Calculated properties

formula & case & theory & remark & result \\
\hline
bare (100)-oriented TiN surface & ordered monolayer of the amine C4H11N (R-NH2 → RNH2*, R = butyl), 4.48 molecules/nm², 2 per cell & optB88-vdW on rev-vdW-DF2 geometries & not checked against measurements & monolayer formation energy per molecule from the uncoated substrate and the vapor (negative values favorable) -1.25 eV \\
amorphous indium gallium zinc oxide with an atomic ratio of In:Ga:Zn = 2:3:1 & Ga atom (neighbours O at 1.83, 1.87, 1.93, 2.03 and 2.09 Å; nearest metal Ga at 3.01 Å; 2.85 Å from the defect) at interstitial H (charge +1; as a hydroxyl; nearest metals Ga at 2.6 Å, Ga at 2.6 Å, In at 2.7 Å, Zn at 2.8 Å and Ga at 2.8 Å) & r2SCAN & such values missed their lab check; a learned potential made the glass; includes a lasting rearrangement of the glass & C_Q(⁷¹Ga) 15.5 MHz; η$_Q$ 0.76 \\
the reaction HF* → F* + H* on Si-terminated NbSi2(10-12) precovered with 16.3 F per nm² & 1.53 nm² cell & r2SCAN+rVV10//rev-vdW-DF2 & the same calculation in rev-vdW-DF2 missed its lab check on clean surfaces' barriers; the surface itself rearranges; the layer has a lower arrangement that the search missed; the barrier may be too high, as the path starts above the reactants' lowest state; the layer rearranges into a higher form than its reference, and a lower one may exist; may include a further rebuilding of the surface & barrier height from the adsorbed reactant to the transition state 1.28 eV \\
SiH$_3$N(CH$_3$)$_2$* → SiH$_2$N(CH$_3$)$_2$* + H* on Co/Si-terminated CoSi(100) with 3.2 Me-amd per nm² & 1.56 nm² cell, Me-amd: N,N'-dimethylacetamidinate & rev-vdW-DF2 & this method missed its lab check on clean surfaces' barriers; it may split as it lands; the layer has a lower arrangement that the search missed & barrier height from the adsorbed reactant to the transition state 0.18 eV \\